Computed values

Compound  Symmetry  System  Method  Remark  Result
BaRh2B2  I4/mmm  structure optimized with r2SCAN  DFT (r2SCAN)  -  mean Fermi velocity 5.67 ×10⁵ m/s
the gas-phase ligand exchange NbF5 + BH3 → NbHF4 + BH2F  -  -  collision-limit rate theory on ωB97M-V//ωB97X-D3(BJ)  not checked against measurements; no saddle was found, and the real rate may be far lower  log10 of an upper bound on the rate constant in cm³ molecule⁻¹ s⁻¹ (100 °C, high-pressure limit) -9.6; log10 of an upper bound on the rate constant in cm³ molecule⁻¹ s⁻¹ (200 °C, high-pressure limit) -9.4; log10 of an upper bound on the rate constant in cm³ molecule⁻¹ s⁻¹ (300 °C, high-pressure limit) -9.3; log10 of an upper bound on the rate constant in cm³ molecule⁻¹ s⁻¹ (400 °C, high-pressure limit) -9.2
Ni(iPr-amd)2 adsorbed on Al/Ni-terminated NiAl(110) precovered with 7.3 CH3 per nm²  -  1.64 nm² cell, iPr-amd: N,N'-diisopropylacetamidinate  rev-vdW-DF2  this method missed its lab check on clean surfaces  adsorption energy (negative if bound) -1.06 eV
h-boron nitride  P63/mmc  substitutional C impurity at the B site, at the measured lattice, charge 0, spin 1/2, about C3v symmetry, nucleus: B with 3 N at 1.44 Å, 4.34 Å from the atom with the most spin, mean of 3 alike  PBEsol on HSE06 geometries  -  isotropic ¹¹B hyperfine coupling a 0.17 MHz; axial ¹¹B hyperfine coupling b (A∥ = a + 2b) -0.52 MHz; quadrupole coupling eQVzz/h of ¹¹B 3.39 MHz; net spin on the atom (in its Voronoi cell) 0.010 electrons